Computed values

EuAl2Se4 (Cccm, #66) by r²SCAN+rVV10 → volume 25.9 Å³ per atom
Li4TeO5 (P-1, #2) by r2SCAN → formation energy -1.91 eV per atom